Ba1 O5 Sr1 W1 in Pnma was studied in r2SCAN, where its bulk modulus K equals 97 GPa. Within r2SCAN, Li17Zr9N17 in R3m is found to have a bulk modulus K of 135 GPa. Within r2SCAN, Ba1 La1 Ru2 S1 Sn1 Zr3 in P4/nmm is found to have a bulk modulus K of 80 GPa. Within r2SCAN, B8 Ba23 O24 P8 Pb1 in P3m1 is found to have a bulk modulus K of 48 GPa. Within r2SCAN, B2 Lu1 O6 Sc1 in R-3 is found to have a bulk modulus K of 168 GPa. Within r2SCAN, Co4 Fe1 in I4/m is found to have a bulk modulus K of 202 GPa. Within r2SCAN, LaNi4Ga in Cmmm is found to have a bulk modulus K of 139 GPa. Within PBEsol, B1 Ga2 Pd6 in Fm-3m is found to have a bulk modulus K of 183 GPa. Within r2SCAN, Cu1 In1 Pt2 in P4/mmm is found to have a bulk modulus K of 190 GPa. Within r²SCAN+rVV10, Bi4 Mg1 S7 in P-3m1 is found to have a bulk modulus K of 38 GPa. Within r²SCAN+rVV10, Al1 K1 S6 Si2 in I4/mcm is found to have a bulk modulus K of 20 GPa. Ba2 Bi1 Cu1 O6 in Fm-3m was studied in r²SCAN+U, where its bulk modulus K equals 128 GPa. F48 Ga1 Pt7 Sc1 Sr7 in P1 was studied in r2SCAN, where its bulk modulus K equals 25 GPa. Ni4 Sc1 Si1 in Cmmm was studied in PBEsol, where its bulk modulus K equals 185 GPa. Within r²SCAN+U, La2 Ni2 O5 in C2/c is found to have a bulk modulus K of 136 GPa. Within r²SCAN+U+rVV10, Na4Fe3Ge3O12Cl in P-43n is found to have a bulk modulus K of 51 GPa. Al8 Ca1 Cu6 O24 Pb1 in Pm-3 was studied in r2SCAN, where its bulk modulus K equals 225 GPa. Within r²SCAN+rVV10, Ag2 Ba1 Se4 Si1 in Ama2 is found to have a bulk modulus K of 44 GPa. HfTi3N4 in P63/mmc was studied in r2SCAN, where its bulk modulus K equals 286 GPa. Mo1 Sn2 in P6_222 was studied in r2SCAN, where its bulk modulus K equals 126 GPa. Within r2SCAN, Cu1 Ga2 Si3 Th2 in P3m1 is found to have a bulk modulus K of 103 GPa. Ba1 O5 Ra1 W1 in Pnma was studied in r2SCAN, where its bulk modulus K equals 86 GPa. Within r2SCAN, N2 Th1 Zn1 in Pnma is found to have a bulk modulus K of 169 GPa. Within r2SCAN, F5 Na1 O1 Y2 in P3m1 is found to have a bulk modulus K of 73 GPa. N18 O6 Rb2 Zr21 in P-62m was studied in r2SCAN, where its bulk modulus K equals 174 GPa. Within r2SCAN, Fe6 Mn1 Si1 in Cmmm is found to have a bulk modulus K of 163 GPa. Ga2 Os5 Ta2 in Cmcm was studied in r2SCAN, where its bulk modulus K equals 297 GPa. As3 Au2 in C2/m was studied in r2SCAN, where its bulk modulus K equals 72 GPa. B1 Be4 Cu1 Te6 in C222 was studied in r²SCAN+rVV10, where its bulk modulus K equals 66 GPa. Ca1 Li2 N6 Na2 Si2 Sr2 in Cm was studied in r2SCAN, where its bulk modulus K equals 67 GPa. Au1 Ir3 Sn4 in Pmn2_1 was studied in r2SCAN, where its bulk modulus K equals 148 GPa. Au1 Rb3 Se2 in R-3c was studied in r²SCAN+rVV10, where its bulk modulus K equals 19 GPa.